Simulation summary

## porous OSG (SiCOH) with CH3/Si = 2/3 (Si₂₇C₁₈O₄₅H₅₄ cell), one NH3 molecule, TS structure, migration bottleneck in one model cell, d(center–nearest atom) = 2.45 Å in the pristine glass, shortest contact r(H···H) = 2.29 Å
r2SCAN+rVV10 results
remark: the glass is a bond-switching model; the top is approximate, as no saddle converged
highest harmonic frequency of the guest (host atoms fixed): 3570 1/cm
2nd highest harmonic eigenfrequency of the guest with the glass immobilised: 3550 1/cm
rigid-host harmonic frequency ω of guest mode 3 (in descending order of frequency): 3440 1/cm
4th highest harmonic vibrational wavenumber of the guest in the rigid glass: 1650 1/cm
5th highest harmonic vibrational wavenumber of the guest in the rigid glass: 1650 1/cm
6th highest harmonic vibrational wavenumber of the guest in the rigid glass: 1060 1/cm

## amorphous SiO2, one Xe atom, at one cell's bottleneck, in a ring of 7 Si and 7 O atoms, centred 2.19 Å from the nearest atom of the undisturbed glass, closest contact Xe to O 2.71 Å, at the transition state
r2SCAN+rVV10 results
remark: a learned potential made the glass
highest harmonic frequency of the guest (host atoms fixed): 170 1/cm
2nd highest harmonic eigenfrequency of the guest with the glass immobilised: 120 1/cm